Task: estimate the r²SCAN+rVV10 with HSE06 band edges result for antisite sulfur on the cadmium sublattice in ordered CdSe<sub>0.25</sub>S<sub>0.75</sub> in R3m, No. 160 (3a (0, 0, 0.5)) (remark: further charges may be stable).
Answer: unpaired electron number in the q = +1 state 1, unpaired electron number in the q = 0 state 0.00, unpaired electron number in the q = -1 state 1 and unpaired electron number in the q = -2 state 0.00

Task: estimate the r²SCAN+U result for the (010) surface of CuNiF4 in P21/c (ending in 2 F over CuNi, from the bulk band edges).
Answer: E<sub>vac</sub> − E<sub>VBM</sub> 7.50 eV

Task: estimate the DFT-r2SCAN result for La<sub>3</sub>Ni<sub>4</sub>Si<sub>4</sub> (114) in Immm, No. 71 (Si termination above Si and LaNi).
Answer: shift of the outer Si atoms toward the vacuum, relative to the slab midplane -0.38 Å

Task: estimate the r²SCAN with HSE06 band edges result for F on O's site in Y6WO12 in R-3 (site 18f at 0.03 0.22 0.4).
Answer: zero-phonon line for hole capture in charge state 0 3.73 eV, Franck–Condon relaxation energy on hole trapping by the 0 charge state 0.94 eV, mean phonon energy of the q → q + 1 hole-capture transition with q = 0 76 meV, Huang–Rhys factor (lower bound) for hole capture in the 0 charge state 12.4, classical energy barrier for hole capture by multiphonon emission at charge 0 2.07 eV and emission peak energy for radiative hole capture in charge state 0 2.79 eV

Q: What does DFT-r2SCAN give for the (001) surface of BaIr2Si9 in C2/c (ending in Si over 2 Si)?
A: The shift of the outer Si atoms toward the vacuum, relative to the slab midplane is -0.10 Å.

Q: What does r²SCAN with HSE06 band edges give for Mg on Sc's site in Y3ScO6 in Ia-3?
A: The photoluminescence linewidth at room temperature for recombination of a conduction-band electron with the defect in charge state 0 is 0.69 eV.

Task: estimate the DD-RSH-CAM result for a substitutional nitrogen impurity at the tellurium site in AgAlTe<sub>4</sub>Zn<sub>2</sub> in I-42m, No. 121.
Answer: acceptor ionization energy (−1/0) 0.05 eV and E<sub>c</sub> − ε(−1/0) 2.45 eV

Task: estimate the DFT-HSE06 result for a substitutional phosphorus impurity at the silicon site complexed with a carbon vacancy in 3C-CSi in F-43m, No. 216.
Answer: pairing energy (positive if bound) for Fermi level at the valence band maximum -0.93 eV, pairing energy (positive if bound) for Fermi level in the middle of the gap -0.47 eV, pairing energy (positive if bound) for Fermi level at the conduction band minimum 0.99 eV and pairing energy (positive if bound) for neutral defects 0.99 eV

Task: estimate the DFT-r2SCAN result for Cu<sub>2</sub>S<sub>3</sub>Sr<sub>2</sub> (20-1) in C2/m, No. 12 (Cu termination above S).
Answer: shift of the outer Cu atoms toward the vacuum, relative to the slab midplane -0.55 Å

Task: estimate the r²SCAN+rVV10 result for F<sub>6</sub>HgIP in P1, No. 1.
Answer: calculated monolayer energy gap 2.67 eV and calculated smallest direct gap of the isolated layer 2.75 eV

Q: What does r²SCAN with HSE06 band edges give for a substitutional chlorine impurity at the oxygen site in monoclinic O<sub>2</sub>Zr in P2<sub>1</sub>/c, No. 14 (on the 4e position, fractional coordinates 0.43, 0.17, 0.66)?
A: The ε(0/+1) − E<sub>v</sub> is 4.79 eV and the donor ionization energy (0/+1) is 0.41 eV.

Q: What does DFT-r2SCAN give for fcc Pd (110) (half a layer of Pd termination above Pd)?
A: The shift of the outer Pd atoms toward the vacuum, relative to the slab midplane is -0.16 Å.

Task: estimate the r²SCAN with HSE06 band edges result for a substitutional tin impurity at the bismuth site in Bi<sub>3</sub>In<sub>5</sub>S<sub>12</sub> in C2/m, No. 12 (Wyckoff position 4i (0.45, 0, 0.29), at the chemical potential limit that most favours the defect).
Answer: E<sub>f</sub>(q = +1, E<sub>F</sub> = E<sub>VBM</sub>) -0.29 eV, E<sub>f</sub>(q = 0, E<sub>F</sub> = E<sub>VBM</sub>) 0.69 eV and E<sub>f</sub>(q = -1, E<sub>F</sub> = E<sub>VBM</sub>) 1.41 eV

Task: estimate the r²SCAN with HSE06 band edges result for the magnesium self-interstitial in ordered Mg<sub>0.25</sub>Zn<sub>0.75</sub>O in Pmn2<sub>1</sub>, No. 31 (under the most favorable growth conditions for the defect) (remark: further charges may be stable).
Answer: formation energy (E<sub>F</sub> = E<sub>g</sub>/2) 1.12 eV

Task: estimate the r²SCAN with HSE06 band edges result for the sulfur self-interstitial in InLaS<sub>3</sub> in Pnma, No. 62.
Answer: ε(0/+2) − E<sub>v</sub> 0.58 eV and E<sub>c</sub> − ε(0/+2) 1.21 eV

Task: estimate the r²SCAN+rVV10 with HSE06 band edges result for a substitutional cobalt impurity at the tin site in As<sub>6</sub>Ca<sub>5</sub>Sn<sub>2</sub> in Pbam, No. 55.
Answer: zero-phonon line for hole capture in charge state -2 0.44 eV, Franck–Condon relaxation energy on hole trapping by the -2 charge state 0.20 eV, mean phonon energy of the q → q + 1 hole-capture transition with q = -2 22 meV, Huang–Rhys factor (lower bound) for hole capture in the -2 charge state 9.1 and classical energy barrier for hole capture by multiphonon emission at charge -2 0.08 eV

Task: estimate the r²SCAN+U result for the (001) surface of NiMnSc2O6 in P21/c (ending in half a plane of Sc2O2 over O, from the bulk band edges).
Answer: E<sub>vac</sub> − E<sub>VBM</sub> 4.97 eV

Q: What does r²SCAN with HSE06 band edges give for antisite tantalum on the lithium sublattice in LiNbO3-type LiO<sub>3</sub>Ta (remark: further charges may be stable)?
A: The emission FWHM at room temperature for hole capture in charge state +3 is 0.71 eV.

Task: estimate the r²SCAN+rVV10 result for a random solid solution of Si(S<sub>0.889</sub>Se<sub>0.111</sub>)<sub>2</sub> in Ibam, No. 72.
Answer: mean atomic volume 24.8 Å³/atom

Q: What does DFT-r2SCAN give for Hf<sub>3</sub>N<sub>4</sub>Sc<sub>2</sub> in P-3m1, No. 164?
A: The calculated energy band gap is 0.00 eV.

Q: What does r²SCAN with HSE06 band edges give for Ag vacancy in AgAlO2 in Pna21 (remark: further charges may be stable)?
A: The acceptor ionization energy (−1/0) is 1.20 eV and the E<sub>c</sub> − ε(−1/0) is 1.19 eV.

Q: What does r²SCAN+rVV10 give for S<sub>2</sub>V in C2/m, No. 12?
A: The layer thickness between outermost atomic planes is 2.89 Å, the monolayer strain on release from the crystal is 0.0 %, the stacking period per layer in the parent crystal is 5.94 Å and the closest atomic contact between neighboring layers is 3.58 Å.

Task: estimate the DD-RSH-CAM result for a hydrogen interstitial in pyrochlore O<sub>7</sub>Sc<sub>2</sub>Si<sub>2</sub> in Fd-3m, No. 227.
Answer: ε(−1/+1) − E<sub>v</sub> 4.98 eV and E<sub>c</sub> − ε(−1/+1) 2.27 eV

Q: What does DFT-r2SCAN give for InN<sub>3</sub>Zr<sub>4</sub> (10-10) in P6<sub>3</sub>/mmc, No. 194 (In (out of InZr<sub>2</sub>N<sub>2</sub>) termination above 2 Zr (out of Zr<sub>4</sub>N<sub>2</sub>), 2 N (out of InZr<sub>2</sub>N<sub>2</sub>), InZr<sub>2</sub> (out of InZr<sub>2</sub>N<sub>2</sub>), Zr<sub>2</sub>N<sub>2</sub> (out of Zr<sub>4</sub>N<sub>2</sub>), Zr<sub>2</sub>N<sub>2</sub> (out of InZr<sub>2</sub>N<sub>2</sub>) and InZr<sub>2</sub>N<sub>2</sub>)?
A: The E<sub>surf</sub> is 1.81 J/m².

Task: estimate the r²SCAN with HSE06 band edges result for S on O's site in Sc2(SeO3)3 in P63/m (site 12i at 0.17 0.75 0.58) (remark: further charges may be stable).
Answer: ε(0/+2) − E<sub>v</sub> 1.58 eV, E<sub>c</sub> − ε(0/+2) 4.13 eV, ε(−2/0) − E<sub>v</sub> 4.21 eV and E<sub>c</sub> − ε(−2/0) 1.50 eV

Task: estimate the DFT-HSE06 result for a magnesium vacancy in olivine Mg<sub>2</sub>O<sub>4</sub>Si (4a (0, 0, 0)).
Answer: ε(−2/−1) − E<sub>v</sub> 1.81 eV and E<sub>c</sub> − ε(−2/−1) 4.88 eV

Task: estimate the DFT-HSE06 result for a substitutional thulium impurity at the calcium site in Al<sub>2</sub>As<sub>4</sub>Ca<sub>3</sub> in C2/c, No. 15 (on the 4e position, fractional coordinates 0, 0.1, 0.25) (remark: 4f levels left out).
Answer: ε(0/+1) − E<sub>v</sub> 1.64 eV and donor ionization energy (0/+1) 0.09 eV

Q: What does DFT-r2SCAN give for an isolated V impurity in AlC<sub>3</sub>Ta<sub>4</sub> MAX phase (remark: it replaces Ta)?
A: The solution energy E<sub>sol</sub> at solute saturation is -0.02 eV, the relaxation volume ΔV<sub>rel</sub> is -3.5 Å³ per solute atom and the magnetic moment m of the solute is 0.7 Bohr magnetons.

Q: What does DFT-r2SCAN give for hexagonal GdInO<sub>3</sub>?
A: The calculated energy band gap is 2.41 eV.

Task: estimate the r²SCAN with HSE06 band edges result for a substitutional potassium impurity at the barium site in Ba<sub>4</sub>Ga<sub>2</sub>O<sub>7</sub> in P2<sub>1</sub>/c, No. 14 (on the 4e position, fractional coordinates 0.25, 0.55, 0.79) (remark: further charges may be stable).
Answer: unpaired electron number in the q = 0 state 1 and unpaired electron number in the q = -1 state 0.00

Q: What does DFT-HSE06 give for a substitutional molybdenum impurity at the tantalum site in 6H-Ba<sub>4</sub>O<sub>9</sub>Ta<sub>2</sub> in P6<sub>3</sub>/m, No. 176?
A: The ε(0/+1) − E<sub>v</sub> is 3.33 eV, the donor ionization energy (0/+1) is 2.26 eV, the acceptor ionization energy (−1/0) is 4.27 eV, the E<sub>c</sub> − ε(−1/0) is 1.32 eV, the ε(−2/−1) − E<sub>v</sub> is 4.78 eV and the E<sub>c</sub> − ε(−2/−1) is 0.81 eV.

Q: What does r²SCAN with HSE06 band edges give for C on N's site in Ga7BN8 in Cm (site 4b at 0.08 0.28 0.53)?
A: The acceptor ionization energy (−1/0) is 1.20 eV and the E<sub>c</sub> − ε(−1/0) is 2.20 eV.